DFT results

| Crystal | Symmetry | System | Method | Result | experiment |
|---|---|---|---|---|---|
| Cu3AsS4 | P-43m | Fe substituting for Cu, 1 in 12 | r²SCAN | electronic density of states near the Fermi level (within about 0.4 eV) 0.299 states/eV per atom; electron spin polarization in an energy window around E_F 5.01 %; cell spin magnetic moment 3.807 μ_B; largest atomic spin magnetic moment 3.261 μ_B | - |
| Sc2ZnAl | P4/mmm | - | OFR2 | electronic density of states near the Fermi level (within about 0.4 eV) 0.605 states/eV per atom | - |
| Y8C4Bi | C2/m | - | r²SCAN+SOC | electronic density of states near the Fermi level (within about 0.4 eV) 0.684 states/eV per atom | - |
| FePt3 | P4/mmm | - | r²SCAN | electronic density of states near the Fermi level (within about 0.4 eV) 0.712 states/eV per atom; largest atomic spin magnetic moment 3.536 μ_B | FePt3 (Cu3Au type, Pm-3m): ordered moment 3.3 μB (for Fe, atomically ordered, neutron diffraction) |
| Sr3Pd4Sn7 | P-1 | - | rMS-RPBEl | electronic density of states near the Fermi level (within about 0.4 eV) 0.442 states/eV per atom | - |
| SrCa2Zn2 | P4/mbm | Mg_Zn, 1/12 substitution | r²SCAN+D4 | electronic density of states near the Fermi level (within about 0.4 eV) 0.733 states/eV per atom | - |
| Nb6SnS8 | P-3 | I_S (6-fold site), 1/16 substitution | r²SCAN | electronic density of states near the Fermi level (within about 0.4 eV) 0.266 states/eV per atom | - |
| C15 LaPt2 | Fd-3m | Au substituting for Pt, 1 in 16 | r²SCAN | electronic density of states near the Fermi level (within about 0.4 eV) 0.488 states/eV per atom | - |
| CrFe2Ni5 | I4/mmm | Fe_Ni[0] (next to 4 Fe and 8 Ni), 32-atom supercell | mBEEF | electronic density of states near the Fermi level (within about 0.4 eV) 0.846 states/eV per atom; electron spin polarization in an energy window around E_F -2.04 %; cell spin magnetic moment 46.06 μ_B; largest atomic spin magnetic moment 2.876 μ_B | - |
| AgAu3Cu2Sn2 | Pm | neutral Au-on-Cu antisite (next to 2 Ag, 3 Au, 2 Cu and 3 Sn), 32-atom cell | PBEsol | electronic density of states near the Fermi level (within about 0.4 eV) 0.334 states/eV per atom | - |
| Sc6Sb2P | P-62m | In_Sb, with 25% indium | LDA (VWN) | electronic density of states near the Fermi level (within about 0.4 eV) 1.268 states/eV per atom | - |
| ordered BaSn0.5Ge0.5 | P21/m | Vac_Ba[0] (next to 8 Ba, 3 Ge and 4 Sn), 32-atom supercell | r²SCAN | electronic density of states near the Fermi level (within about 0.4 eV) 0.317 states/eV per atom | - |
| MgWRh6 | P4/mmm | neutral W-on-Rh antisite (site 1 of 2), 32-atom cell | HSE06 | electronic density of states near the Fermi level (within about 0.4 eV) 0.515 states/eV per atom | - |
| TiTaNbIr | F-43m | neutral Ta vacancy, 32-atom cell | PBEsol | electronic density of states near the Fermi level (within about 0.4 eV) 0.833 states/eV per atom | - |
| Ti2VMoC4 | R3m | W_V, 1/4 substitution | r²SCAN+rVV10 | electronic density of states near the Fermi level (within about 0.4 eV) 0.339 states/eV per atom | - |
| Ni6Cu2SnPb11 | Pm | - | HSE06 | electronic density of states near the Fermi level (within about 0.4 eV) 0.401 states/eV per atom | - |